spinel CaIn2S4: calculated and measured properties

Density: calculated: r2SCAN 3.8 g/cm³; HSEsol 3.91 g/cm³ | expt.: 4.1 g/cm³ (spinel); 4.198 g/cm³ (spinel, X-ray density)